Crystal; Method; ΔEf [eV per atom]
brownmillerite-type Sr2In2O5; SevenNet-0 (machine-learned potential); -2.1